## ScHf$_2$Sb (Cmcm, no. 63)
r2SCAN results
volume: 23.0 Å³ per atom

## Li$_2$CaUCl$_8$ (P$\bar{1}$, no. 2)
HSE06 results
theoretical least direct gap: 3.28 eV

## CuZn$_2$WO$_6$ (P1, no. 1)
r2SCAN shifted to the HSE06 gap results
refractive index at 589 nm (at 55° from a): 2.14
refractive index at 589 nm (at 9° from b): 2.30
refractive index at 589 nm (at 35° from a): 2.37

## AgBr2 (C2/m)
r2SCAN+rVV10 results
colour CIELAB (L*): 70
colour CIELAB (a*): -3
colour CIELAB (b*): 15
colour CIELAB (C*): 15